{"compound": "Ra2ZnWO6", "space_group": "No. 225", "method": "HISS", "remark": "without LO-TO splitting", "ω_max(Γ) [cm^-1]": 837}
{"compound": "Mn3ZnO4", "space_group": "No. 215", "method": "rigid-ion Morse (force field)", "remark": "not the ground state", "VRH shear modulus G [GPa]": 22.19, "VRH-averaged elastic modulus E [GPa]": 62.04, "frequency of the highest optical mode at Γ in the computed cell [cm^-1]": 562.5, "enthalpy of mixing ΔH_mix from the F-43m end members ZnO and MnO [meV per atom]": 3.905, "VRH Poisson's ratio": 0.398, "longitudinal wave speed c_L in a polycrystal [km/s]": 5.353}